Calculated properties

We ran PET-MAD-S 1.6 (machine-learned potential) on the NiVGe (110) surface (space group #62) (film 9.3 angstroms in thickness) and found that its γ_surf is 2.18 J/m².
We ran rMS-RPBEl on a Ta atom occupying a Mo lattice site (Ta_Mo) in AlPd6Mo (space group #123) (on 1 of 4 sublattice sites) and found that its density of states within about 0.4 eV of the Fermi energy is 0.511 states/eV per atom, its spin polarization around the Fermi energy is 30.42 %, its M_tot per cell is 3.24 Bohr magnetons and its maximum local spin moment is 1.043 Bohr magnetons.
When Cd substituting for In (site 6 of 6) in ZnIn6GeN8 (space group Pm) (1 in 12) is calculated with PET-OMat-S (machine-learned potential), the ΔE_sub is 1.74 eV.
We ran LDA on the (11-20) surface of Ag3Al (space group R-3m) (5.8 Å film) (remark: doubtful: it includes the strain energy of another functional's geometry) and found that its γ_surf is 1.24 J/m².
We ran PET-OMat-S (machine-learned potential) on NiPt3La3 (space group #44) and found that its average volume per atom is 23.8 Å^3/atom.
When MoTiSSe3 (space group #187) is calculated with rev-vdW-DF2, the density of states within about 0.4 eV of the Fermi energy is 0.378 states/eV per atom.
When neutral antisite P on the B sublattice (P_B) (site 5 of 6) in B6N3P2As (space group #156) (48-atom host supercell) is calculated with HSE06, the density of states within about 0.4 eV of the Fermi energy is 0.082 states/eV per atom.
We ran PBEsol on a neutral K vacancy in RbKCd2As2 (space group P4mm) (24-atom cell, from the pure elements) and found that its E_f is 1.49 eV.
We ran PBEsol on the U2N2Te (101) surface (space group #139) (film 11.0 angstroms in thickness) and found that its density of states within about 0.2 eV of the Fermi energy is 1.681 states/eV per atom, its spin polarization around the Fermi energy is 99.10 % and its maximum local spin moment is 1.519 Bohr magnetons.
When Al5Co2Rh3 (space group #10) is calculated with PBEsol, the density of states within about 0.4 eV of the Fermi energy is 0.393 states/eV per atom.
When Al10InZn (space group #12) is calculated with MACE-MPA-0 (machine-learned potential), the formation enthalpy is 0.07 eV/atom.
When neutral C at an interstitial site (C_i) in Mo8Nb (space group #139) (27-atom host supercell) is calculated with PBEsol, the density of states within about 0.4 eV of the Fermi energy is 0.647 states/eV per atom.
We ran PBEsol+DMFT on the CoCu2Sr2O2Se2 (100) surface (space group #139) (film 7.8 angstroms in thickness) and found that its maximum dynamically screened moment of a d shell in the paramagnetic state is 2.688 Bohr magnetons and its largest instantaneous d-electron local moment is 2.744 Bohr magnetons.
We ran BEEF-vdW on In2SbSe (space group #123) (remark: doubtful: it includes the strain energy of another functional's geometry) and found that its formation enthalpy is -0.22 eV/atom.
We ran rVV10 on a neutral F interstitial in TiMoS2Se2 (space group P3m1) (24-atom cell, from the pure elements) (remark: doubtful: the cell, or its vacuum, may be too small for this result) and found that its E_f is -2.63 eV.
We ran r2SCAN on a neutral Au-on-Mn antisite in NbMnAu2 (space group P4/mmm) (32-atom cell, from the pure elements) (remark: doubtful: it includes the strain energy of another functional's geometry) and found that its E_f is 0.43 eV.
When Si3CSn2 (space group Cm) is calculated with HSE06, the calculated band gap is 0.00 eV.
We ran DSH on Al5Ga2InN8 (space group #115) and found that its calculated largest Eg near the Fermi energy is 4.374 eV and its calculated highest occupied to lowest unoccupied eigenvalue gap is 4.374 eV.
We ran r2SCAN on the (101) surface of Sr2Ag2In (space group P4/mbm) (9.4 Å film) and found that its WF is 2.67 eV.
When the Ga9Ag2Mg3 (100) surface (space group #12) (film 12.0 angstroms in thickness) is calculated with r2SCAN+SOC (remark: doubtful), the density of states within about 0.2 eV of the Fermi energy is 0.316 states/eV per atom.
When Au2Rh6Ti (space group #71) is calculated with r2SCAN, the formation enthalpy is -0.21 eV/atom.
When a neutral Sr vacancy (8-fold site) in Sr5Si2As (space group I4/mcm) (32-atom cell) is calculated with r2SCAN+SOC, the density of states within about 0.4 eV of the Fermi energy is 0.399 states/eV per atom.
We ran HSE06 on TiZr3O (space group #221) and found that its density of states within about 0.4 eV of the Fermi energy is 0.615 states/eV per atom.
We ran rMS-RPBEl on Ru3Rh2Co7 (space group P3m1) (remark: doubtful: it includes the strain energy of another functional's geometry) and found that its formation enthalpy is 0.10 eV/atom.
When Zn2CdHgAs8 (space group C222) is calculated with r2SCAN+D3(BJ) (remark: doubtful: it includes the strain energy of another functional's geometry), the formation enthalpy is -0.08 eV/atom.
We ran r2SCAN+D3(BJ) on Sn3GeS4Se4 (space group #16) and found that its theoretical density is 3.993 g/cc, its average nearest-neighbor distance ⟨dNN⟩ is 2.410 Å, its a is 6.249 Å, its cell parameter along the b axis is 6.428 Å, its cell parameter along the c axis is 9.039 Å and its average distance d_avg from Sn to the 4 nearest atoms is 2.460 Å.
When ScFrSe2 (space group #194) is calculated with HSE06, the me* is 0.50 mₑ.
We ran mTASK on KCsO8Br2 (space group #166) and found that its me* is 1.51 mₑ.
When an In atom occupying a Ga lattice site (In_Ga) in GaPt5Mg (space group #123) (on 1 of 4 sublattice sites) is calculated with optB88-vdW (remark: doubtful: it includes the strain energy of another functional's geometry), the ΔE_sub is 0.87 eV.
We ran HSE06 on neutral antisite Au on the Ni sublattice (Au_Ni) in Au6NiMg (space group #123) (32-site supercell, all Δμ = 0 relative to the elemental phases) (remark: doubtful: it includes the strain energy of another functional's geometry) and found that its E_f is -0.49 eV.
We ran rVV10 on a sheet of WMoS2Te2 (space group P2/m) (2 layers) and found that its calculated band gap is 0.85 eV.
When Bi4Au2Rh (space group #12) is calculated with BLYP, the density of states within about 0.4 eV of the Fermi energy is 0.477 states/eV per atom.